According to isotropic Eliashberg theory in r²SCAN, Li1 P3 Rh6 Si1 [No. 187] has a Tc obtained from the isotropic Eliashberg equations with the r²SCAN functional of 0.9 K.

At the r2SCAN level, Cd1 Ge1 P2 [No. 33] shows a DOS effective mass of electrons mde of 0.44 m_0, a minimum directional electron effective mass of 0.22 m_0, a heaviest principal electron mass of 0.67 m_0, an energy of the next band above the CBM at the same k-point, relative to the CBM of 0.19 eV, a valence-band DOS effective mass of 0.57 m_0 and a smallest principal effective mass of holes of 0.19 m_0.

According to an independent-particle absorption spectrum (r²SCAN, shifted to HSE06's gap), Cl1 F3 Sn2 [No. 198] has an optical anisotropy Δn (589 nm) of 0.000, a refractive index at a wavelength of 589 nm of 2.01 and a calculated blueshift of the optical absorption onset from the electronic band gap of 0.02 eV.

As measured, Bi2Te2Se (R-3m) has a band gap of 0.3 eV (n-type). At the rVV10 level, tetradymite-type Bi₂Te₂Se [No. 166] shows a calculated minimum direct band gap of 0.11 eV.

According to r²SCAN+rVV10, La1 Te1 [No. 194] has a magnetization M of 0.0 μ_B/atom.

At the HSE06 level, TiSiS4 [C2/m] shows a calculated energy band gap of 1.5 eV.

According to HSE06, S4 Se2 Ti1 Zr1 [No. 6] has a calculated minimum direct band gap of 1.07 eV.

At the PBEsol level, B1 Sn3 Zr5 [No. 193] shows a PBEsol orientation-averaged coefficient of linear thermal expansion α at 300 K in the full quasiharmonic approximation of 8.1 ppm/°C and a fraction of the positive thermal expansion canceled by negative-Grüneisen modes at 300 K (PBEsol) of 0.0 %.

According to linear response in PBEsol, Ac1 Sn2 Tc4 [No. 65] has a total EPC strength of 0.33.

According to r2SCAN, Ca1 P1 Rh1 [No. 62] has a magnetization M of 0.0 μ_B/atom.

According to r2SCAN, Na1 Pb2 S4 Sb1 [No. 8] has a magnetization M of 0.0 μ_B/atom.

At the r²SCAN+rVV10 level, B2 O6 Zn1 Zr1 [No. 148] shows a formation energy of -2.8 eV atom⁻¹.

According to a calculation of effective masses (r²SCAN on HSE06's structure, without spin-orbit coupling), Cd4 Li14 O9 [No. 12] (remark: or more) has a largest principal effective mass of holes of 50 m_0.

Measurements on Cs1 F3 Pb1 (Pm-3m) find a density of 6 g/cm³. According to r²SCAN+rVV10, Cs1 F3 Pb1 [No. 38] has a crystal density of 6.06 g/cm3, an energy relative to competing phases of 16 meV per atom and a cohesive energy (E_coh) of 4.04 eV atom⁻¹.

According to HSE06, Cl1 Cr1 S1 [No. 109] has a calculated energy band gap of 2.8 eV.

According to optB86b-vdW, F3 Hg1 K1 [No. 161] has a calculated energy band gap of 1.1 eV.

At the HSE06+D3 level, ordered Sn₀.₅Ge₀.₅I₂ [No. 13] shows a formation energy of -0.4 eV atom⁻¹.

According to r2SCAN, Li4BaSb2 [P63/mmc] has a cell volume per atom of 25 Å3/atom.

According to r²SCAN+rVV10, B1 Cl4 Li1 [No. 112] has a crystal density of 1.97 g/cm3, an energy relative to competing phases of 34 meV per atom and a cohesive energy (E_coh) of 3.65 eV atom⁻¹.

At the r²SCAN+rVV10 level, Br1 Cl4 Cs1 [No. 140] shows a magnetization M of 0.0 μ_B/atom.

According to r2SCAN, Al1 Sb1 Te1 [No. 62] (remark: without LO-TO splitting) has a highest optical phonon frequency at Γ of 344 cm⁻¹.

At the HSE06 level, Ag1 O3 Ta1 [No. 2] shows a calculated minimum direct band gap of 3.36 eV.

At the r2SCAN level, ordered W₀.₅Mo₀.₅Se₂ [No. 187] shows a cell volume per atom of 22 Å3/atom.

According to r²SCAN+rVV10, tolovkite (IrSbS) has an average electron effective mass of 1.60 m_0.

At the r²SCAN+rVV10 with independent particles and HSE06's gap level, F6 O11 Tc4 [No. 2] shows an electronic contribution to the relative permittivity at the independent-particle level of 4.71, an Abbe number (νd) of 13.3, a spread in the absorption edge across light polarizations of 0.27 eV, a photovoltaic efficiency limit for an absorber thickness of 500 nm of 1.4 % and an absorption coefficient at 589 nm of 0.00 per μm.

At the r2SCAN level, Hg1 N1 Zr3 [No. 221] shows a crystal density of 9.00 g/cm3, a cohesive energy (E_coh) of 5.41 eV atom⁻¹ and a DOS at the Fermi level of 0.622 per eV per atom.

According to r2SCAN, B2 Ba1 Ir2 [No. 70] has a cell volume per atom of 16 Å3/atom.

At the r²SCAN+rVV10 level, K2CaH2F2 [I4/mmm] shows a formation energy of -2.0 eV atom⁻¹.

At the r2SCAN level, Li1 N2 [No. 194] shows a crystal density of 2.00 g/cm3, an energy relative to competing phases of -15 meV per atom, a cohesive energy (E_coh) of 4.00 eV atom⁻¹ and a DOS at the Fermi level of 0.29 per eV per atom.

At the r²SCAN+D4 level, Cl1 Hg1 I1 [No. 59] shows an exfoliation energy of 11.9 meV/Å^2.

At the scattering in proportion to the density of states in r²SCAN with spin-orbit coupling level, Bi2 Sb2 Se3 [No. 166] (temperature: 300) shows a thermopower of the undoped material at 300 K with DOS-proportional scattering of -28 μV/K.

At the r2SCAN level, Cu1 Li1 Si1 [No. 164] shows a cell volume per atom of 13 Å3/atom.